DFT results

3C-SiC in F-43m, Pt on C's site, charge +2, no free-carrier scattering by PBEsol (partly with r²SCAN force constants) + T-matrix and Boltzmann transport (remark: the same calculation in r2SCAN missed its lab check on dopants that give free carriers; the defect's scattering is probably a little low; from a small supercell, whose images affect the defect strongly) → κL at 300 K with 1 × 10¹⁷ defects/cm³ 480 W/(m·K), phonon thermal conductivity at 300 K and a defect density of 1 × 10¹⁸ cm⁻³ 464 W/(m·K), phonon thermal conductivity at 300 K and a defect density of 1 × 10¹⁹ cm⁻³ 371 W/(m·K), κph (T = 300 K, N_def = 1 × 10²⁰ cm⁻³) 158 W/(m·K)